| crystal | space group | system | theory | result |
|---|---|---|---|---|
| TmAgSe2 | P-3m1 | carriers: holes | PBEsol, with HSE06's band energies | acoustic phonons' share of the holes' resistance, to the nearest 5% 10 %; holes' density-of-states mass on HSE06's bands 0.76 mₑ |
| Hf2TiO6 | C2/c | - | DFT (r2SCAN) | density 8.18 g/cm³; energy above competing phases 47 meV/atom |
| BeZnO<sub>2</sub> | #122 | temperature: 300, mass of: Be, mass: 65.4 | Boltzmann equation in the hybrid HSE06, with Be's mass set to 65.4 | mean lattice thermal conductivity at 300 K by the Boltzmann equation in HSE06, with one element's mass changed 29.16 W/(m K); lattice thermal conductivity in its best direction at 300 K by the Boltzmann equation in HSE06, with one element's mass changed 30.96 W/(m K); lattice thermal conductivity in its worst direction at 300 K by the Boltzmann equation in HSE06, with one element's mass changed 25.55 W/(m K); ratio of the best direction's lattice thermal conductivity to the worst's at 300 K by the Boltzmann equation in HSE06, with one element's mass changed 1.21; mean lattice thermal conductivity with one isotope of each element at 300 K by the Boltzmann equation in HSE06, with one element's mass changed 30.36 W/(m K); mean width of the phonons, as a share of their frequency, at 300 K by the Boltzmann equation in HSE06, with one element's mass changed 1.25 % |
| molybdenum tetraboride (MoB<sub>4</sub>) | #166 | - | r2SCAN+rVV10 | shear modulus 223 GPa; Young's modulus 533 GPa |